amorphous Si$_{3}$N$_{4}$ with 4.3×10¹⁴ cm⁻² NH$_{2}$ and 4.3×10¹⁴ cm⁻² NH, reaction N-H* + Hf(NEtMe)4 → N-Hf(NEtMe)3* + HNEtMe (Hf(NEtMe)4 = tetrakis(ethylmethylamido)hafnium) at a full inhibitor layer of acetic acid (bound by AcOH + NH2* → C2H3O2* + NH3; 4.3 per nm²), less one molecule per cell,, cell footprint 1.16 nm², gas pressure set to 10 Pa / transition-state theory on ωB97M-V//r2SCAN+rVV10 (remark: not checked against measurements; its edge-sharing tetrahedra may be unusually reactive; one patch of a glass that a learned potential made; the slab has a lower form; with estimated vibrations) / common logarithm of the rate coefficient for the reverse process (per second) at 250 °C: 9.0 / log10 of the reaction probability per surface collision at 250 °C: -9.9
EI fragmentation GaCl(NH$_{2}$)$_{2}$ + e⁻ → [NH$_{2}$]⁺ + GaCl(NH$_{2}$) + 2e⁻ (gas phase) / B2GP-PLYP-D3(BJ)//ωB97X-D3(BJ) (remark: not checked against measurements) / thermodynamic threshold (T = 0 K): 14.84 eV
hydrogenated amorphous silicon nitride (SiN:H) with 20% H (modelled as Si44N62H26), reaction Si-N + H2O → Si-OH + H-N of one molecule with one Si-N bond, at one 1.74 Å bond picked for a low transition state, with the attacked Si bonded to 4 N, and the leaving N to 1 H and 2 Si at angles of 115° and 124° to the bond / r2SCAN+rVV10 (remark: the glass is a bond-switching model; the attacked bond doesn't fully break) / calculated transition-state band gap at Γ: 4.21 eV / calculated Γ-point electronic gap of the cell in the reaction's final state: 4.30 eV
NbPtSi in No. 62, r2SCAN-relaxed structure, b < a < c / LAK + Boltzmann transport with a constant relaxation time (remark: the same calculation in r2SCAN missed its lab check on Hall coefficients for a constant mean free path) / weak-field ordinary Hall coefficient at 295 K with the magnetic field along the a axis: -2.38 ×10⁻¹⁰ m³/C / normal Hall coefficient at 295 K (low field along b, negative for n-type conduction): -6.02 ×10⁻¹⁰ m³/C / R$_{H}$ (ordinary, B → 0, B ∥ c, T = 295 K, negative if electron-like): 1.97 ×10⁻¹⁰ m³/C / low-field ordinary Hall constant at 295 K, averaged over field directions (positive if hole-like): -2.14 ×10⁻¹⁰ m³/C
PtAl in No. 198, free-standing wire, 0.46 nm across and running along [110],, modeled as a periodic Al$_{4}$Pt$_{4}$ cell of 8 atoms / DFT-r2SCAN (remark: this method missed its lab check on elements' work functions; partly reconstructed from the ideal cut; counted from a Fermi level inside its gap) / Φ: 4.53 eV
gas-phase reaction ZnMe(Me-amd) → ZnMe + Me-amd, Me-amd: N,N'-dimethylacetamidinato / a collision-limit estimate on PBE0-D3(BJ) (remark: not checked against measurements) / upper bound on log10(k∞/s⁻¹) at 200 °C: -19.4 / upper bound on log10(k∞/s⁻¹) at 300 °C: -12.8 / upper bound on log10(k∞/s⁻¹) at 400 °C: -8.2
Si–N bond cleavage by H$_{3}$PO$_{4}$ together with H$_{3}$O⁺ in the silicon nitride cluster model Si(NH$_{2}$)$_{3}$-NHSiH$_{3}$ in aqueous solution, 3 more waters included explicitly, 1 mol dm⁻³ etchant with its components already associated, proceeds associatively / ωB97M-V/SMD//B3LYP-D4 (remark: this method missed its lab check; probably overstates the barrier, as another protonated group would leave first; ωB97M-V's Si-N barriers are far below those from measured etch rates) / in vacuo electronic energy contribution to the free energy of activation at 25 °C: 30.5 kJ mol⁻¹ / contribution of implicit solvation to the free energy of activation at 25 °C: 22.8 kJ mol⁻¹ / zero-point energy contribution to the Gibbs free energy of activation at 25 °C: -8.9 kJ mol⁻¹ / ΔH$_{therm}$ contribution to ΔG‡(25 °C): 0.3 kJ mol⁻¹ / −TΔS‡ at 25 °C: -2.6 kJ mol⁻¹
t-phase Hf$_{0.5}$Zr$_{0.5}$O$_{2}$ (space group P42/nmc), epitaxially strained to the (001) plane of the polar phase at -1% biaxial strain, in its own lowest-energy orientation, single Hf$_{16}$Zr$_{16}$O$_{64}$ SQS / HSE06 on r2SCAN+rVV10 geometries (remark: not checked against measurements) / top of the occupied states relative to that of the polar orthorhombic Pca2_1 film, anion-aligned: -0.16 eV / ΔE$_{CBM}$ vs polar Pca21 film (anion alignment): 0.06 eV
Ga$_{2}$O$_{3}$ (amorphous), O atom (bonded to 3 Ga; 3.63 Å from the defect) at an O vacancy holding one H (charge -1; as H on metal; the missing O was bonded to 3 Ga; nearest metals Ga at 1.1 Å, Ga at 1.6 Å, Ga at 2.5 Å, Ga at 3.1 Å and Ga at 3.4 Å) / LAK on r2SCAN geometries (remark: such values missed their lab check; a learned potential made the glass; metals trap two of the electrons, and in HSE06 such forms are almost never as stable as charge +1) / C_Q(¹⁷O): 4.06 MHz
amorphous SiO2 with 4.1 OH per nm², reaction Mo(cht)(CO)3 → Mo(cht)(CO)2* + CO (Mo(cht)(CO)3 = tricarbonyl(cycloheptatriene)molybdenum) at a full inhibitor layer of bis(dimethylamino)dimethylsilane (bound by SiMe2(NMe2)2 + H* → SiC4H12N* + C2H7N; 2.1 per nm²), less one molecule per cell,, 1.45 nm² cell / rev-vdW-DF2//r2SCAN+rVV10 (remark: not checked against measurements; one patch of a glass that a learned potential made; the reference layer relaxed to a lower form; the slab has a lower form) / ΔE$_{rxn}$ (separated reactants → adsorbed products): 1.04 eV
gaseous GeF3⁺, singlet, cation of: trifluorogermyl radical / ωB97X-D3(BJ) / harm. freq. (mode 1/6, ascending): 219 1/cm / harm. freq. (mode 2/6, ascending): 223 1/cm / harm. freq. (mode 3/6, ascending): 224 1/cm / harm. freq. (mode 4/6, ascending): 786 1/cm / harm. freq. (mode 5/6, ascending): 905 1/cm / harm. freq. (mode 6/6, ascending): 906 1/cm
H-covered Cu(110) at a coverage of 11.2 H atoms/nm², starting from the clean surface, removal of one surface atom as Cu(g), surface unit cell of 0.72 nm² / r2SCAN+rVV10 (remark: not checked against measurements; an upper bound) / removal energy of the most easily removed site found, with surface species providing any ligands: 4.59 eV
Ge(100)-(2×1), with one OH and one H on each dimer, and every OH on the same side of the row, etch step (*Ge)2(*GeH)Ge(OH) + HCl(g) → (*Ge)2(*GeH)GeCl + H2O(g) (HCl replacing OH), at the Ge that starts bonded to O at 1.80, Ge at 2.44, Ge at 2.45 and Ge at 2.52 Å, whose 1.80 Å bond breaks, 1.28 nm² cell / HSE06-D3(BJ)//r2SCAN+rVV10 (remark: not checked against measurements) / reaction energy from separated reactants to separated products: -0.68 eV / E(adsorbed products) − E(separated reactants): -1.26 eV / desorption energy of the gas-phase product: 0.58 eV
reaction cyclo[CH2CH2CHCHCH]* → CpH* + H* on Si-terminated hexagonal MoSi2(10-11) / r2SCAN+rVV10//rev-vdW-DF2 (remark: the same calculation in rev-vdW-DF2 missed its lab check) / activation barrier relative to the adsorbed reactant: 1.13 eV
the reaction CCHCHCHCHO* + O* → CCHCHCHCO* + OH* on Ni(111) / rev-vdW-DF2 (remark: this method missed its lab check) / reaction barrier referenced to the separately adsorbed reactants: 1.47 eV
the reaction cyclo[CH(CH2CH3)CH2CH2CH2CH2]* → cyclo[C(CH2CH3)CH2CH2CH2CH2]* + H* on Ir(211) / optB88-vdW//rev-vdW-DF2 (remark: not checked against measurements) / energy change of the surface reaction, each species adsorbed on its own: -0.51 eV
tungsten (110) substrate carrying an adsorbed layer of atomic iodine, 1.14 nm² surface supercell / rev-vdW-DF2 / φ (coverage 6.1 nm⁻²): 4.14 eV / mean net charge per adsorbate from Bader analysis, coverage 6.1 per nm²: -0.36 e / φ (coverage 7.0 nm⁻²): 4.10 eV / mean net charge per adsorbate from Bader analysis, coverage 7.0 per nm²: -0.36 e / φ (coverage 7.9 nm⁻²): 4.21 eV / mean net charge per adsorbate from Bader analysis, coverage 7.9 per nm²: -0.34 e
interstitial O in amorphous InGaZnO4 of low density (5.24 g/cm³), at a site where it rests at charge 0 as a peroxide ion, with O bonded to Ga at 1.94 Å, Ga at 1.97 Å, and O bonded to Zn at 1.97 Å, In at 2.34 Å / HSE06 (relaxed in HSE06) (remark: a learned potential made the glass; not checked against measurements, and a related check on crystals missed; one site in one model; includes a lasting rearrangement of the glass) / trap depth E$_{c}$ − E$_{t}$ (0/1−): 0.79 eV / trap depth E$_{c}$ − E$_{t}$ (1−/2−): 1.04 eV / trap level E$_{t}$ − E$_{v}$ (0/2−): 1.81 eV / trap level E$_{t}$ − E$_{v}$ (0/1−): 1.94 eV / trap level E$_{t}$ − E$_{v}$ (1−/2−): 1.69 eV
Ti(CH$_{2}$)(CH$_{3}$) adsorbed on the (110) facet of Al$_{3}$Ti with Al as the terminating layer / rev-vdW-DF2 / q$_{Bader}$(ads): -1.21 e / Δφ on adsorption at 1.4 nm² per adsorbate: -0.40 eV / highest harmonic wavenumber of the adsorbate: 3000 1/cm
monoclinic hafnium(IV) oxide in No. 14, native Hf interstitial, charge +1, spin 1/2, about C1 symmetry, nucleus: Hf with 7 O at 2.11 to 2.47 Å and 2 Hf at 2.56 to 2.72 Å, part of the defect and with the most spin / DD-PBE0 on HSE06 geometries (remark: hardly checked against measurements for such a metal; the orbital term is left out, and may be large; the isotropic part lacks core polarization) / isotropic component of the ¹⁷⁷Hf hyperfine tensor: 162 MHz / ¹⁷⁷Hf anisotropic hyperfine parameter b (A∥ = a + 2b): 16.3 MHz
dipolar dissociation (DD) channel e⁻ + CrO$_{2}$Br → O⁻ + [CrOBr]⁺ + e⁻ (gas phase) / PBE0-D3(BJ)//ωB97X-D3(BJ) (remark: not checked against measurements; the double hybrid and the other functionals disagree; a ground state's spin is unsure) / thermodynamic threshold (T = 0 K): 12.00 eV
Ru (0001), bare, reaction RuO4 → RuO3* + O* at a full inhibitor layer of hexafluoroacetylacetone (enol) (bound by Hhfac → C5HO2F6* + ½ H2; 2.5 per nm²), 1.57 nm² surface unit cell / r2SCAN+rVV10 (remark: not checked against measurements; other bonds change too) / ΔE$_{rxn}$ (separated reactants → adsorbed products): -4.38 eV
gaseous YH(OMe)2, name: hydridodimethoxoyttrium / ωB97M-V without VV10//ωB97X-D3(BJ) / magnitude of the dipole moment: 2.58 D
2×1-reconstructed Si(100) slab with both atoms of every dimer singly H-terminated, C atom (in C5H5Mg; bonded to H, 2 C and Mg; one of 5 alike) of the adsorbed product of the step Si-H* + MgCp2 → Si-Mg(C5H5)* + CpH, areal coverage of 0.85 per square nanometer / PBEsol ΔSCF on r2SCAN+rVV10 geometries (remark: its lab check passed, but had no case like this; the product may have lower forms) / BE(C 1s) relative to E$_{vac}$ of the surface prior to adsorption (single-line experimental calibration): 289.56 eV